Computed values

clean anatase TiO2(101) surface, F atom (bonded to C; one of 7 alike) of intact adsorbed octafluorocyclobutane, surface coverage 0.86 nm⁻²; r²SCAN+rVV10; interatomic distance between bonded F and C atoms 1.33 Å; perpendicular height above the outermost heavy atom of the adsorbate-free substrate 4.9 Å